* transition state of the gas-phase abstraction Cu(acac)2 + H → Cu(CH3C(O)CHC(CH2)O)(acac) + H2, triplet path; acac: acetylacetonate: ωB97X-D3(BJ) bond-breaking C···H distance 1.32 Å, C-H Mayer bond order (breaking bond) 0.51, length of the forming H–H bond 0.96 Å, Mayer bond order (MBO) of the H–H bond being formed 0.49